Simulation summary

According to r2SCAN+rVV10, tetragonal BiLu5Pd2 in No. 140 has a density ρ of 11.26 g cm⁻³, an E_hull (compound itself excluded from the hull) of -7 meV atom⁻¹, a cohesive energy Ec of 5.03 eV atom⁻¹ and a N(EF) of 0.49 per eV per atom. At the r2SCAN+rVV10 level, orthorhombic CuKP3 in No. 69 shows a ΔEf of -0.22 eV atom⁻¹. At the r2SCAN+rVV10 level, orthorhombic Cs2MoSe4 in No. 62 (remark: without LO-TO splitting) shows a highest optical phonon frequency at Γ of 366 cm^-1. At the r2SCAN level, orthorhombic Ca2O4Ti in No. 62 shows a density ρ of 3.08 g cm⁻³ and a cohesive energy Ec of 6.27 eV atom⁻¹. At the r2SCAN+rVV10 level, orthorhombic Br5NNa2ORu in No. 62 shows a ΔEf of -0.93 eV atom⁻¹. In experiments on CaTe (Fm-3m), the formation enthalpy is -272.1 kJ/mol. At the r2SCAN+rVV10 level, cubic CaTe (calcium telluride) in No. 221 shows a ΔEf of -1.58 eV atom⁻¹. At the r2SCAN level, rhombohedral Ir2Sn2Ti2Zn in No. 160 shows a density ρ of 10.68 g cm⁻³, an E_hull (compound itself excluded from the hull) of 32 meV atom⁻¹ and a cohesive energy Ec of 5.11 eV atom⁻¹. At the r2SCAN level, cubic Au2InLi in No. 225 shows a bandwidth of hyperbolic dispersion of 0.00 eV, a chroma C* of 6, a CIELAB lightness of 88, a CIELAB a* of 1, a colour coordinate b* of -6 and a plasma energy (minimum over polarisation directions) of 8.16 eV. At the r2SCAN, of the electrons alone level, ZnC2O4 in P21/c shows a birefringence Δn of 0.221 and a refractive index of 1.744. At the r2SCAN level, indium monotelluride-I shows a magnetic moment of 0.00 μ_B/atom. According to a learned potential, Reuss's bound at 300 K, on a structure that the potential relaxed and DFT didn't, orthorhombic MgNb2Ni3P3 in No. 62 has a KR (300 K, MLIP) of 185.9 GPa. According to r2SCAN+rVV10, trigonal Pb7Se2Ta in No. 156 has a spin polarization of the current (negative for minority spin) of 0.0 %, a root-mean-square Fermi speed ⟨v_F²⟩^(1/2) of 8.24 10⁵ m/s, a min. plasma freq. over all directions of 3.82 eV, a ρλ product of 14.1 10⁻¹⁶ Ω m², a minimum ρλ over the transport axes of 11.0 10⁻¹⁶ Ω m² and a ρλ along the worst axis of 32.7 10⁻¹⁶ Ω m².